Calculated properties

corundum (alumina), (C(O) + C(O)) complex, charge -2, atom: Al with 3 O at 1.83 to 1.92 Å and 2 C at 1.86 to 1.93 Å, 1.9 Å from the defect; PBEsol ΔSCF on r²SCAN geometries (remark: such values missed their lab check, which had only other elements); EB(Al 2p) − EB(Al 2p, perfect crystal) -2.70 eV
gaseous Hf(SiH3)4⁻, doublet, anion of: tetrakis(silyl)hafnium; ωB97X-D3(BJ); distance from central Hf to ligand Si 2.730 Å; smallest ∠(Si–Hf–Si) 106 °; maximum Si-Hf-Si angle 115 °
gas-phase reaction SiH(NMe2)3 + HF → SiF(NMe2)3 + H2; CCSD(T)//PBE0-D3(BJ) (remark: not checked against measurements; the barrier from the reactants' complex may be much higher); ΔH‡ (298 K), one step, relative to separated reactants 114.5 kJ mol⁻¹
a-SiO2 slab with 4.1 surface OH per nm², reaction O-[C3H9Si]* + Mo(NtBu)2(NMe2)2 → O-Mo(NtBu)2(NMe2)* + [C3H9Si]NMe2 (Mo(NtBu)2(NMe2)2 = bis(tert-butylimido)bis(dimethylamido)molybdenum) at a full inhibitor layer of (dimethylamino)trimethylsilane (bound by SiMe3(NMe2) + H* → SiC3H9* + C2H7N; 2.8 per nm²), less one molecule per cell,, lateral cell area: 1.45 nm²; ωB97M-V//r²SCAN+rVV10 (remark: not checked against measurements; one patch of a glass that a learned potential made; the slab has a lower form); adsorbed-product state energy with respect to the isolated reactants 0.55 eV; ΔE, separated reactants → separated products 0.27 eV